{"compound": "K2InBiCl6", "space_group": "R3", "method": "r2SCAN meta-GGA", "reciprocal of the direction-averaged inverse hole effective mass [mₑ]": 0.487}
{"compound": "Au3PSe4", "space_group": "Pmn21", "method": "r2SCAN meta-GGA", "remark": "doubtful", "reciprocal of the direction-averaged inverse hole effective mass [mₑ]": 0.644}